{"formula": "H in-diffusion saddle point at the (100)-oriented Rh surface", "case": "1.7 H atoms/nm², between its most stable site up to 2.15 Å deep and that 2.15 to 4.3 Å deep", "xc": "rev-vdW-DF2", "height h of H above the top atoms of the bare surface [angstrom]": -2.45, "d_min(H–Rh) [angstrom]": 1.67, "Bader charge on H [e]": -0.10}
{"formula": "atomic H on the Ru/Si-terminated CsCl-type RuSi(110) surface", "case": "1.4 H atoms/nm², most stable site", "xc": "rev-vdW-DF2", "height h of H above the top atoms of the bare surface [angstrom]": 1.53, "d_min(H–Ru) [angstrom]": 1.64, "Bader charge on H [e]": -0.14}